DFT results

hexagonal TaS2 (0001) on rhombohedral KNdS2 (10-14) was studied in r2SCAN+rVV10, where its shortest nearest-neighbor distance across the interface equals 3.19 Å and its dipole-induced potential shift at the interface equals 1.11 eV.
Ag on InGaP2(110) was studied in r²SCAN, where its energy per unit interface area equals 0.765 J/m^2.
the cubic BAs (110)/orthorhombic Te2SO7 (010) heterojunction was studied in r2SCAN+rVV10 with HSE06 band edges, where its VBO (BAs relative to Te2SO7) equals 3.15 eV and its CBO (BAs relative to Te2SO7) equals 0.0747 eV.
Within r2SCAN+rVV10, Fm-3m BaF2(110) on Pnma ScAlO3(001) is found to have a work per unit area to separate the interface into two free surfaces of 0.886 J/m^2, a shortest nearest-neighbor distance across the interface of 1.98 Å and a dipole-induced potential shift at the interface of -2.88 eV.